Calculated properties

compound	symmetry	functional	zz component of the Al electric-field-gradient tensor in its principal axis system [×10²¹ V/m²]	electric field gradient asymmetry η at the aluminum nucleus	modulus of the aluminum nuclear quadrupole coupling e²Qq/h [MHz]	highest-frequency Al NQR line [MHz]
tetragonal BaAg$_2$Al$_2$	I4/mmm	DFT (r2SCAN)	-0.94	0.00	3.32	0.995